DFT results

| formula | symmetry | system | expt. | functional | cohesive energy [eV atom⁻¹] |
|---|---|---|---|---|---|
| Na2Ga2GeS6 | Fdd2, #43 | - | - | r²SCAN | 3.63 |
| BaZnP2O7 | P-1, #2 | - | - | r²SCAN | 5.37 |
| B4C | Cm, #8 | - | B4C (rhombohedral, R-3m): cohesive energy = 6.36 eV per atom (atomization energy from thermochemical data at 298 K) | r²SCAN | 6.60 |
| Cr2GeC MAX phase | - | - | - | r2SCAN+rVV10 | 4.88 |
| Bi2Fe4O9 | Pbam | - | - | r2SCAN+rVV10 | 4.95 |
| Rb2CuVS4 | Fddd | - | - | r2SCAN+rVV10 | 4.09 |
| B1 LiCl | - | based on the r2SCAN crystal structure | cohesive energy = 164.8 kcal/mol | diffusion Monte Carlo | 3.58 |
| LiEuPSe4 | Ama2, #40 | - | - | r2SCAN+rVV10 | 3.67 |